Simulation summary

Calculations on a neutral native sulfur interstitial (S_i) in HfGaS (P4/nmm) (48 atoms per supercell) with r²SCAN+D3(BJ)-ATM yield an electronic density of states near the Fermi level (within about 0.4 eV) of 0.240 states/eV per atom. Calculations on neutral antisite iron on the rhodium sublattice (Fe_Rh) in FeRh2Al3 (P4/mmm) (24 atoms per supercell) with PBEsol+SOC yield an electronic density of states near the Fermi level (within about 0.4 eV) of 0.541 states/eV per atom, a total spin moment ms of the cell of 2.108 μ_B, a max. atomic spin moment ms of 1.331 μ_B and a largest single-atom μ_orb (magnitude) of 0.070 μ_B. With vdW-DF-cx, we obtain for a hafnium substitutional on yttrium (Hf_Y) in YPdZn4 (F-43m) (1 out of 4) (remark: doubtful: the cells may differ in a second way, such as a distortion that only some of them made, so their differences needn't come from the stated change) an electronic density of states near the Fermi level (within about 0.4 eV) of 0.567 states/eV per atom. Calculations on Cu2CoTi3S8 (R-3m) with r²SCAN+rVV10 yield an electronic density of states near the Fermi level (within about 0.4 eV) of 0.350 states/eV per atom, a spin polarization ratio near the Fermi energy of 43.80 % and a max. atomic spin moment ms of 0.697 μ_B.